[r2SCAN meta-GGA] SnPtCe in F-43m: E_compound − E_competing phases = 69 meV atom⁻¹
[vdW-DF3-opt2] Zr2PdS4 in Cm: E_compound − E_competing phases = 8 meV atom⁻¹